Computed values

1. RbBe4As3 [P4/mmm], neutral Be vacancy, 32-atom cell: OFR2 theoretical electronic gap between occupied and empty levels 0.000 eV